Calculations on Bi2ReO6 [I4/mmm, tetragonal] with DFT-r2SCAN (remark: the magnetic order is undecided) yield a largest atomic moment of 0.21 μB, a magnetisation of 0.00 T, a size of the spin polarisation at Fermi level of 0.00 % and a lead of parallel spins over the best other order of -1 meV per magnetic atom.

With DFT-r2SCAN, we obtain for Ti6BeGe2 [P-62m, hexagonal] a largest atomic moment of 0.55 μB, a magnetisation of 0.00 T, a size of the spin polarisation at Fermi level of 0.00 % and a lead of parallel spins over the best other order of -16 meV per magnetic atom.

Calculations on PaSb [Pm-3m] with r2SCAN+rVV10 yield a largest atomic moment of 1.36 μB, a magnetisation of 0.41 T, a size of the spin polarisation at Fermi level of 87 % and a lead of parallel spins over the best other order of 113 meV per magnetic atom.

With DFT-r2SCAN, we obtain for Ta3Re2CoSi2B [P-62m, hexagonal] (remark: the magnetic order is undecided) a largest atomic moment of 1.50 μB, a magnetisation of 0.00 T, a size of the spin polarisation at Fermi level of 0.00 % and a lead of parallel spins over the best other order of -3 meV per magnetic atom.